With B2GP-PLYP-D3(BJ)//ωB97X-D3(BJ), we obtain for gaseous HNSi (name: iminosilylene) (remark: more diffuse functions might bind the anion more; the ion is at best metastable) an adiabatic EA of -0.27 eV. Calculations on gaseous CH3C(O)CHCCF3 with ωB97M-V//ωB97X-D3(BJ) (remark: not checked against measurements) yield an adiabatic EA of 2.72 eV. Calculations on gaseous Mn(OAc)2 (name: bis(acetato)manganese) with ωB97M-V//ωB97X-D3(BJ) (remark: not checked against measurements; a ground state's spin is unsure) yield an adiabatic EA of 0.22 eV and a VDE of the anion of 1.36 eV. With B2GP-PLYP-D3(BJ)//ωB97X-D3(BJ), we obtain for gaseous ZrEtCl2 (name: dichloro(ethyl)zirconium) (remark: not checked against measurements; a ground state's spin is unsure) an adiabatic electron affinity (AEA) for forming the rearranged anion of 0.99 eV and a vertical detachment energy of the isomerized anion of 1.11 eV.